compound, system, functional, remark, E(triplet) − E(quintet) [eV]
gaseous IrFCl⁺, "quintet, cation of: chlorofluoroiridium", ωB97M-V//ωB97X-D3(BJ), "the triplet is spin-contaminated, so the true gap may differ much", 0.25
gaseous CoCl2(OMe2)⁺, "quintet, cation of: dichloro(dimethyl ether)cobalt", PBE0-D3(BJ)//ωB97X-D3(BJ), "the triplet is spin-contaminated, so the true gap may differ much", 0.63
gaseous FeCp⁻, "quintet, anion of: (cyclopentadienyl)iron", B2GP-PLYP-D3(BJ)//ωB97X-D3(BJ), "the triplet is spin-contaminated, so the true gap may differ much", 0.34
gaseous RuF2Cl⁺, "quintet, cation of: chlorodifluororuthenium", PBE0-D3(BJ)//ωB97X-D3(BJ), a ground state's spin is unsure, 0.14
gaseous RuOCl⁻, "quintet, anion of: chlorooxoruthenium", r2SCAN-D4//ωB97X-D3(BJ), -, 0.43
gaseous RuF3⁻, "quintet, anion of: ruthenium trifluoride", r2SCAN-D4//ωB97X-D3(BJ), -, 0.19
gaseous WClBr, name: bromochlorotungsten, r2SCAN-D4//ωB97X-D3(BJ), a ground state's spin is unsure, 0.67
gaseous V(SH)2⁻, "quintet, anion of: bis(sulfanyl)vanadium", ωB97M-V//ωB97X-D3(BJ), "the triplet is spin-contaminated, so the true gap may differ much", 0.30
gaseous MoCl(CO)⁻, "quintet, anion of: carbonylchloromolybdenum", PBE0-D3(BJ)//ωB97X-D3(BJ), "the triplet is spin-contaminated, so the true gap may differ much", 0.57
gaseous MoCl2(OH)⁻, "quintet, anion of: dichloro(hydroxo)molybdenum", B2GP-PLYP-D3(BJ)//ωB97X-D3(BJ), -, 0.46
gaseous RuCl2(OH)⁻, "quintet, anion of: dichloro(hydroxo)ruthenium", PBE0-D3(BJ)//ωB97X-D3(BJ), -, 0.28
gaseous NbH2⁺, "quintet, rearranged, cation of: niobium dihydride", B2GP-PLYP-D3(BJ)//ωB97X-D3(BJ), -, 0.51
gaseous Ru(dmae)⁻, "quintet, anion of: (2-dimethylaminoethoxo)ruthenium", PBE0-D3(BJ)//ωB97X-D3(BJ), -, 0.36
gaseous MoF3⁻, "quintet, anion of: molybdenum trifluoride", r2SCAN-D4//ωB97X-D3(BJ), a ground state's spin is unsure, 0.18
gaseous V(OiPr), name: isopropoxovanadium, ωB97M-V//ωB97X-D3(BJ), "the triplet is spin-contaminated, so the true gap may differ much", 0.29